| compound | space group | case | method | remark | result |
|---|---|---|---|---|---|
| amorphous Ga-Zn-O with Ga:Zn = 1:1 | - | O atom (bonded to 2 Ga and 1 Zn; to 2 Ga and 2 Zn without the defect; 2.82 Å from the defect) at an O vacancy (charge 0; the missing O was bonded to 1 Ga and 3 Zn; nearest metals Zn at 1.5 Å, Ga at 1.7 Å, Zn at 1.8 Å, Zn at 2.5 Å and Ga at 3.3 Å) | HSE06 on r2SCAN geometries | such values missed their lab check; a learned potential made the glass | ¹⁷O quadrupolar coupling constant C_Q 3.70 MHz |
| gas-phase reaction Ru(C2H5)Cp(CO)2 + SiH(NH2)3 → RuHCp(CO)2 + Si(NH2)3(CH2CH3) | - | second reactant: a molecular model of a hydride on nitride; surface modeled: silicon nitride | transition-state theory with Eckart tunneling on PW6B95-D3(BJ)//ωB97X-D3(BJ) | not checked against measurements; part of the path wasn't followed, so the barrier may be higher | log₁₀ of the rate coefficient in cm³ molecule⁻¹ s⁻¹ at 100 °C in the high-pressure limit -40.1; log₁₀ of the rate coefficient in cm³ molecule⁻¹ s⁻¹ at 200 °C in the high-pressure limit -35.0; log₁₀ of the rate coefficient in cm³ molecule⁻¹ s⁻¹ at 300 °C in the high-pressure limit -31.6; log₁₀ of the rate coefficient in cm³ molecule⁻¹ s⁻¹ at 400 °C in the high-pressure limit -29.2 |
| amorphous In-Ga-Zn-O (In:Ga:Zn = 1:3:6) | - | O atom (bonded to 1 Ga and 3 Zn; 2.73 Å from the defect) at an O vacancy holding one H (charge -1; as H on metal; the missing O was bonded to 1 In, 2 Ga and 1 Zn; nearest metals Ga at 1.7 Å, Ga at 1.7 Å, Zn at 1.9 Å, In at 2.6 Å and Ga at 3.2 Å) | LAK on r2SCAN geometries | such values missed their lab check; a learned potential made the glass; metals trap two of the electrons, and in HSE06 such forms are almost never as stable as charge +1 | ¹⁷O quadrupolar coupling constant C_Q -2.72 MHz |
| amorphous In-Ga-Zn oxide (In:Ga:Zn = 1:3:2) | - | Zn atom (bonded to 5 O; to 4 O without the defect; 3.46 Å from the defect) at an O vacancy (charge +2; the missing O was bonded to 3 Ga; nearest metals Ga at 1.7 Å, Ga at 1.9 Å, Zn at 3.1 Å, Zn at 3.3 Å and Ga at 3.4 Å) | HSE06 on r2SCAN geometries | such values missed their lab check; a learned potential made the glass; includes a lasting rearrangement of the glass | C_Q(⁶⁷Zn) -19.7 MHz |
| bare (0001) β-Si3N4 | - | O atom (bonded to H and C; donating an H bond to O) of intact adsorbed acetylacetone (enol), coverage 0.67 × 10¹⁴ cm⁻² | PBEsol ΔSCF on r2SCAN+rVV10 geometries | not checked against measurements; the surface is metastable, as it has a lower form; at best metastable, as a reacted form is lower; less sure, as electrons probably drifted into a level that the hole pulls down | core-level O 1s binding-energy shift (relative to O bonded to H and C in gaseous Hacac) 0.98 eV |
| amorphous Al2O3 with 7.2 OH per nm² | - | reaction O-H* + MoO2Cl2 → O-MoO2Cl* + HCl at a full inhibitor layer of hexanethiol (bound by HexSH + OH* → C6H13S* + H2O; 4.5 per nm²), 1.11 nm² cell | ωB97M-V//r2SCAN+rVV10 | not checked against measurements; one patch of a glass that a learned potential made; the slab has a lower form | TS energy relative to separated reactants 1.06 eV; activation barrier from the adsorbed state 1.60 eV; adsorbed-product state energy with respect to the isolated reactants 0.54 eV; ΔE_rxn (separated reactants → separated products) 0.35 eV |
| Li3Ga2 | #166 | relaxed using the r2SCAN functional | PBEsol + Boltzmann transport with a constant mean free path | the same calculation in r2SCAN missed its lab check | apparent carrier concentration from the magnitude of the mean Hall coefficient at 295 K 2.00 ×10²² cm⁻³; ratio of Hall mobility to mean free path (in nm) at 295 K 2.02 cm²/Vs |
| Zn-Si co-doped wurtzite AlN with 25% Zn and 25% Si on the cation sites | - | zero stress, one Al24Zn12Si12N48 special quasirandom structure (SQS) | r2SCAN+rVV10 | - | average Bader charge of Al 2.50 e; average Bader charge of Zn 1.12 e; average Bader charge of Si 3.15 e; average Bader charge of N -2.32 e |